Simulation summary

ligand redistribution Ga(CH3)3(g) + AlH3(g) → GaH(CH3)2(g) + AlH2(CH3)(g) by PBE0-D3(BJ)//ωB97X-D3(BJ) (remark: not checked against measurements) → enthalpy change of the reaction at 298 K -13.0 kJ mol⁻¹
non-crystalline In-Zn oxide of metal composition In:Zn = 5:1, O atom (bonded to 3 In and 1 Zn; 3.51 Å from the defect) at interstitial H (charge -1; as a hydroxyl; nearest metals In at 2.7 Å, In at 2.8 Å, In at 2.8 Å, In at 2.8 Å and In at 2.9 Å) by LAK on r2SCAN geometries (remark: such values missed their lab check; a learned potential made the glass; metals trap two of the electrons, and in HSE06 such forms are almost never as stable as charge +1; includes a lasting rearrangement of the glass) → electric quadrupole coupling constant C_Q of the O-17 nucleus 1.98 MHz
gaseous Sn(SiMe3)Cl3⁻, doublet, anion of: trichloro(trimethylsilyl)tin by ωB97X-D3(BJ) → zero-point energy 3.112 eV
dissociation of adsorbed CCHCH(O)CH2CC into adsorbed CCCH2CH(O)CC and H on W(110) by harmonic transition-state theory on r2SCAN+rVV10//rev-vdW-DF2 (remark: the same calculation in rev-vdW-DF2 missed its lab check on barriers) → log10 of the rate constant of the forward reaction in s⁻¹ at 200 °C 5.3, log10 of the rate constant of the forward reaction in s⁻¹ at 300 °C 6.8, log10 of the rate constant of the forward reaction in s⁻¹ at 400 °C 7.8, log10 kb (s⁻¹ per site, unit coverages) at 300 °C 2.6
formation of COOH* and H* from HCOOH* on the Mo(110) slab with Cp preadsorbed at a surface density of 2.3 nm⁻², surface cell area 1.75 nm² by RPBE//rev-vdW-DF2 (remark: not checked against measurements) → reaction energy relative to isolated adsorbed species, without coadsorbate interactions -0.68 eV
uncovered (111) face of rhodium, Cl atom (bonded to 3 Rh of the surface; one of 2 alike) of the adsorbed product of the step MoO2Cl* → MoO2* + Cl* (earlier: MoO2Cl2 dissociates at its bond to Cl), coverage = 1.01/nm2 by r2SCAN on r2SCAN+rVV10 geometries (remark: the product may have lower forms) → ground-state QTAIM charge of Cl -0.36 e, Bader atomic charge q(Cl) in the core-hole final state, hole charge counted 0.01 e, number of electrons gained by the adsorbate on core-hole formation from Bader analysis, which overestimates the charge transfer 0.68
monoclinic (P21/c) ZrO2 with La on 6.25% of the cation sites and compensating vacancies on 1.56% of the O sites, clamped to the polar phase's (111) plane at +3% biaxial strain, in its own lowest orientation, one quasi-random Zr30La2O63 cell by r2SCAN+rVV10 (remark: not checked against measurements) → mean static k value at fixed strain 22.3, clamped out-of-plane static dielectric constant, long axis tilted ~55° and 2-fold axis ~55° from the film normal, the normal lying within the obtuse angle 22.2, average high-frequency dielectric constant ε∞ 4.97, ε_min^S (static, smallest principal value) 18.8, intermediate principal static dielectric constant at constant strain 22.8, highest principal component of the static clamped-strain permittivity 25.2
an extra Co atom in hydrogenated amorphous silicon carbonitride (SiCN:H) with 39% H, charge +2, mean over cells' lowest sites by r2SCAN (remark: this method missed its lab check; the glass is a bond-switching model) → dNN of Co 1.82 Å
4H-SiC (P63mc) with B on 2.08% of the C sites (1.0×10²¹ cm⁻³), periodic array of neutral dopants, site beside 4 Si (quasi-cubic), at the undoped r2SCAN lattice, site symmetry 3m, no spin-orbit coupling by TASK on r2SCAN geometries (remark: not checked against measurements; another form is close in energy, and other methods may prefer it) → spectral weight retained by the unfolded band at EF 61 %, B contribution to the band at the Fermi level 14 %, fraction of the band on the replaced host atom prior to doping, at the Fermi surface 1.5 %
amorphous Ga-Zn oxide (Ga:Zn = 2:1), O atom (bonded to 3 Ga; to 3 Ga and 1 Zn without the defect; 3.17 Å from the defect) at interstitial H (charge -1; as H on metal; nearest metals Zn at 1.7 Å, Zn at 1.8 Å, Zn at 1.9 Å, Ga at 3.1 Å and Ga at 3.5 Å) by HSE06 on r2SCAN geometries (remark: such values missed their lab check; a learned potential made the glass; usually not the lowest form at this charge; includes a lasting rearrangement of the glass; the sign means little, as η is near 1) → electric quadrupole coupling constant C_Q of the O-17 nucleus -4.40 MHz
Mg,Mo-codoped polar orthorhombic ZrO2 (Pca2₁) with 3.12% Mg and 3.12% Mo on the cation sites, cell and ions relaxed to zero stress, single Zr30MgMoO64 SQS cell, single-domain state, 1 along the long axis, 3 along P measured from the fluorite phase by r2SCAN+rVV10 (remark: not checked against measurements) → elastic constant C11 335 GPa, elastic constant C22 369 GPa, elastic constant C33 362 GPa, elastic constant C23 117 GPa, elastic constant C13 93 GPa, elastic constant C12 125 GPa
wurtzite CdS in #186, Co interstitial (Co_i), under the most favourable growth conditions for the dopant, Δμ_Co = 0 eV relative to the elemental phase by r2SCAN+rVV10 with HSE06 band edges (remark: a lower state may be missing; an unsure finite-size correction; not checked against measurements) → formation energy (charge +3, Fermi level at VBM) 0.21 eV
bare buckled-dimer Ge(100), p(2×2) cell, following oxygen adsorption to 6.3 × 10¹⁴ cm⁻², reaction O(g) → O(surface), 1.28 nm² surface cell by rev-vdW-DF2//r2SCAN+rVV10 (remark: r2SCAN+rVV10 missed its lab check on metals; a rebuilt layer, which a real surface needn't reach) → average reaction energy from zero to this coverage -5.74 eV
bare (10-10) surface of β-Si3N4, etch step HBr(g) → Br (on 1 Si) + H (on 1 N) (HBr splitting its H-Br bond, starting over Si and N), 1.32 nm² surface cell by transition-state theory on HSE06-D3(BJ)//r2SCAN+rVV10 (remark: not checked against measurements) → log₁₀[k(25 °C)/s⁻¹] for reaction from the adsorbed complex 8.4, log₁₀[k(250 °C)/s⁻¹] for reaction from the adsorbed complex 10.1, log₁₀[k(600 °C)/s⁻¹] for reaction from the adsorbed complex 11.1
Pd3S in #63, r2SCAN-relaxed structure, b < c < a by HSE06 + Boltzmann transport with a constant relaxation time (remark: the same calculation in r2SCAN missed its lab check on Hall coefficients for a constant mean free path; the mean Hall coefficient's sign depends on the scattering that is assumed; so anisotropic that a polycrystal's value can lie far from the mean) → ordinary Hall effect (OHE) coefficient in a weak a-axis magnetic field at 295 K (negative for electrons) -13.8 ×10⁻¹⁰ m³/C, ordinary Hall coefficient R0 at 295 K in a weak field parallel to b (negative for electron-like carriers) -2.01 ×10⁻¹⁰ m³/C, low-field ordinary RH (295 K, H ∥ c) 2.33 ×10⁻¹⁰ m³/C, 295 K ordinary Hall coeff. (low field, avg. over directions, − for electrons, + for holes) -4.48 ×10⁻¹⁰ m³/C
Cl-covered Ag(100) at a coverage of 0.8 Cl atoms/nm², starting from the clean surface, 1.33 nm² surface cell by r2SCAN+rVV10 → mean QTAIM (Bader) atomic charge in the starting surface, surface Ag subsequently bonded to 1 added Cl -0.02 e, ⟨q_Bader⟩ after modification, surface Ag coordinated by 1 added Cl 0.11 e, dbb(Ag–Ag), mean over intact back bonds, before modification, surface Ag bonded to 1 added Cl 2.870 Å, dbb(Ag–Ag), mean over intact back bonds, after modification, surface Ag bonded to 1 added Cl 2.893 Å